| formula | system | method | remark | result |
|---|---|---|---|---|
| gas-phase dissociative electron attachment e⁻ + AlMe2(dmae) → AlMe2 + dmae⁻ | dmae: 2-dimethylaminoethoxo | r2SCAN-D4//ωB97X-D3(BJ) | not checked against measurements | thermochemical threshold E$_{th}$(0 K) 3.91 eV |
| Cl on O's site in amorphous In-Zn oxide (In:Zn = 5:1) | at an O site originally bonded to In at 2.10 Å, In at 2.11 Å, In at 2.15 Å, Fermi level at the conduction band minimum, against ½Cl2 and ½O2 | DD-PBE0 | a learned potential made the glass; not checked against measurements; one site in one model; may include the glass's own relaxation | E$_f$ (q = +1) 1.20 eV |
| 3C-silver | silver-vacancy-assisted migration of silver-site zirconium, path: the lowest for long-range travel | RPBE | a rival form or path lies close; the same calculation in PBEsol missed its lab check | lowest principal component of the activation elastic dipole tensor, transition state minus the orientation average of the ground state (positive if the crystal expands) -3.3 eV; intermediate principal value of the saddle-point elastic dipole tensor relative to the orientation-averaged ground state (positive = expansive) -0.3 eV; largest eigenvalue of ΔP$_{ij}$ = P$_{ij}$(saddle) − ⟨P$_{ij}$(ground state)⟩ averaged over orientations (positive for lattice expansion) 3.4 eV |
| freestanding (010)-oriented Hf$_{0.5}$Zr$_{0.5}$O$_2$ thin film 2 cation layers thick, cut from the ferroelectric orthorhombic Pca2_1 phase | polar axis c, Hf and Zr in alternate planes, in-plane lattice relaxed, with areas as cut, bare | r2SCAN+rVV10 | not checked against measurements; the film left that phase as it relaxed, and what it became depends on the search | cation sublattice layer spacing L1–L2 (L1 at the surface, both faces averaged) 2.102 Å |
| gaseous SOBr | name: bromooxosulfur | ωB97M-V//ωB97X-D3(BJ) | not checked against measurements | vertical IE 9.58 eV; adiabatic ionization energy 9.37 eV; E(neutral) − E(anion) with both at the neutral equilibrium geometry 1.64 eV |
| reaction RuCp2* → Ru(Cp)* + (Cp)* on Ru(0001) | - | harmonic transition-state theory on RPBE//rev-vdW-DF2 | the saddle is mainly another motion than the bond's breaking; the reactant is unbound in this method, so this means little | log10 of the forward rate coefficient in s⁻¹ at 200 °C 0.2; log10 of the forward rate coefficient in s⁻¹ at 300 °C 2.4; log10 of the forward rate coefficient in s⁻¹ at 400 °C 4.0 |
| a 2-atom W cluster on bare TiC(100) | lowest form found, unreacted with the surface | RPBE | the same calculation in r2SCAN+rVV10 missed its lab check | per-atom dissociation energy of the supported cluster into isolated adatoms 0.22 eV; ΔE for detaching one adatom to infinite separation on the surface 0.44 eV; energy per atom above the bulk-metal reference 2.85 eV; E$_b$ = (E$_{slab}$ + n E$_{atom}$ − E$_{cluster}$/slab)/n 4.81 eV |
| Ag(111)/w-AlN(0001)/Ag(111) capacitor in short circuit | 8 cation planes in the film, lattice mismatch taken up by straining the fcc silver, sharp-interface monodomain model | LDA on r2SCAN+rVV10 geometries | the same calculation in HSE06 missed its lab check; the electrode is strained by up to 5.3%; an electrode reconstructed | n-type Schottky barrier with polarisation pointing away from the interface 3.38 eV; conduction-band offset from the electrode Fermi level (P toward the interface) 2.20 eV; Φ$_p$ (P pointing away from the interface) 0.91 eV; p-type Schottky barrier with polarisation pointing towards the interface 2.09 eV |